DFT-r2SCAN predicts that amorphous GeSe₂ with one added Ru atom (q = +3, average of the lowest-energy sites of the cells) (remark: this method missed its lab check; a learned potential made the glass; the guest binds to a flaw of the glass in some cells; charge or spin leaves the guest in some cells) has a separation of the ruthenium atom from its closest neighbor of 2.38 Å.
DFT-r2SCAN gives Ru_i in a-SiOCN:H (11% H) (q = -1, average of the lowest-energy sites of the cells) (remark: this method missed its lab check; the glass is a bond-switching model) a separation of the ruthenium atom from its closest neighbor of 1.88 Å.
DFT-PBEsol gives substitutional Ru on the Mo site at the 1/2⟨111⟩ 71° mixed dislocation in Mo (molybdenum) (space group Im3̄m, cubic) (b = 1/2⟨111⟩, ξ ∥ ⟨111⟩, (110) glide plane, defect repeated periodically every 8.1 Å along the line) a Ru nearest-neighbour distance at the dislocation core of 2.44 Å, a Loewdin partial charge of the ruthenium atom at the dislocation core of 0.12 e, a distance from the dislocation core center to the most stable site of 1.3 Å and a ΔV/V (Voronoi) of its most favorable site in the clean core of -3.4 %.
RPBE gives substitutional Ru on the Ni site at the 1/2⟨110⟩ edge dislocation in Ni (nickel) (space group Fm3̄m, cubic) (b = 1/2⟨110⟩, ξ ∥ ⟨112⟩, (111) glide plane, defect repeated periodically every 8.7 Å along the line) a bulk value of the shortest Ru bond length of 2.53 Å, a Lowdin charge of Ru, bulk of -0.17 e and a Hirshfeld-projected atomic moment of ruthenium at a bulk site, away from the dislocation of 0.85 Bohr magnetons.
DFT-PBEsol predicts that substitutional Ru on the Ta site at the 1/2⟨111⟩ edge dislocation in Ta (tantalum) (space group Im3̄m, cubic) (b = 1/2⟨111⟩, ξ ∥ ⟨112⟩, (110) glide plane, defect repeated periodically every 8.0 Å along the line) has a Ru nearest-neighbour distance at the dislocation core of 2.49 Å, a Loewdin partial charge of the ruthenium atom at the dislocation core of 0.17 e, a distance from the dislocation core center to the most stable site of 1.9 Å and a ΔV/V (Voronoi) of its most favorable site in the clean core of -3.3 %.
DFT-r2SCAN gives one Ru interstitial in FSG (SiOF) with 7% F (q = 0, average of the lowest-energy sites of the cells) (remark: this method missed its lab check; the glass is a bond-switching model) a separation of the ruthenium atom from its closest neighbor of 1.93 Å.
DFT-r2SCAN gives amorphous Y₂Si₂O₇ with one added Ru atom (q = +1, average of the lowest-energy sites of the cells) (remark: this method missed its lab check; a learned potential made the glass) a separation of the ruthenium atom from its closest neighbor of 2.04 Å.